DFT results

Crystal & Symmetry & Functional & Result \\
\hline
ZnIn2Se2S2 & #1 & HSE06 & calculated least direct gap 2.18 eV; calculated band gap with spin-orbit coupling 2.14 eV \\
LiUGeO5 & #15 & r²SCAN+U & calculated least direct gap 2.58 eV; calculated band gap with spin-orbit coupling 2.24 eV \\
Ag5Sc2F12 & #12 & r2SCAN & calculated least direct gap 0.27 eV \\
C10H18Al2N2O12 & #5 & HSE06 & calculated least direct gap 6.67 eV; calculated band gap with spin-orbit coupling 6.62 eV \\